{"compound": "PmSmTb2N4", "space_group": "P2/m", "method": "r²SCAN", "mh* (∥ b) [m0]": 0.48, "hole effective mass at 17° from the normal to the bc plane [m0]": 0.49, "effective mass of holes at 17° to the c-axis [m0]": 0.50}
{"compound": "Bi2ScO4I", "space_group": "P4/mmm", "method": "r²SCAN", "effective mass of holes in the a–b plane [m0]": 0.44}
{"compound": "KMn2PdBr8", "space_group": "P-1", "method": "r²SCAN+U+rVV10", "hole mass 22° off [111] [m0]": 7.5, "hole mass 15° off [11−1] [m0]": 8.9, "hole mass 19° off [1−11] [m0]": 12}
{"compound": "GdMnSbO6", "space_group": "P312", "method": "r²SCAN+U", "effective mass of holes in the a–b plane [m0]": 4.9, "m*h,∥c [m0]": 2.1}
{"compound": "SrCaLaSbO6", "space_group": "Pc", "method": "r²SCAN", "mh* (∥ b) [m0]": 4.6, "hole effective mass along a [m0]": 5.3, "hole effective mass perpendicular to the ab plane [m0]": 11}
{"compound": "Cs2MnP2Se6", "space_group": "P21/c", "method": "r²SCAN+rVV10", "effective mass of holes at 16° to the a-axis [m0]": 4.0, "mh* (∥ b) [m0]": 6.7, "mh* (16° from c*) [m0]": 20}
{"compound": "UON", "space_group": "Pnma", "method": "r²SCAN", "m*h,∥c [m0]": 3.3, "mh* (∥ b) [m0]": 4.0, "hole effective mass along a [m0]": 29}
{"compound": "Li8CeO6", "space_group": "R-3", "method": "r²SCAN", "effective mass of holes in the a–b plane [m0]": 3.0, "m*h,∥c [m0]": 2.5}